First-principles data

TaCu₂Al in P4mm, (110) surface plane, 9.9 Å film by PBEsol -> work function φ 4.4 eV
Eu2Ti2O5 in P4/mmm by HSE06 -> density of states within about 0.4 eV of the Fermi energy 0.168 states/eV per atom, spin polarization near the Fermi level 35.70 %, maximum spin magnetic moment on a single atom 6.911 Bohr magnetons
Au₂AgIn in I4̄m2, (100) surface plane, 6.1 Å film by r²SCAN+SOC (remark: doubtful: it includes the strain energy of another functional's geometry) -> surface energy σ 1.0 J/m^2
YAlO₃ in Imma by PBEsol -> calculated band-gap energy 4.3 eV